DFT results

| compound | case | theory | remark | trap energy E_T − E_v in ZnO band-edge reference, vertical transition 0 → +1 [eV] | reorganization energy in the final charge state, q = 0 → +1 [eV] | ΔQ between the relaxed geometries of charge states +1 and 0 [amu^½ Å] |
|---|---|---|---|---|---|---|
| vacant oxygen site near the boundary between (11-20)-oriented ZnO and its amorphous Al2O3 overlayer | interface 1, depth 5.3 Å into a-Al2O3, 3 aluminum neighbors | HSE06 hybrid DFT | one site in one model; one charge is only metastable; not converged with the cell's size; this method missed its lab check; includes rebonding | 0.87 | 1.79 | 7.3 |